DFT results

Task: estimate the r2SCAN with HSE06 band edges result for RhSi on InGaAs2(001) (remark: this method failed a lab check: a barrier's change between two contacts on one III–V crystal; this method failed a lab check: a barrier's change between two nitrides or other such compounds on Si or Ge).
Answer: E$_c$ − E$_F$ at the interface -0.122 eV and E$_F$ − E$_v$ at the interface 0.641 eV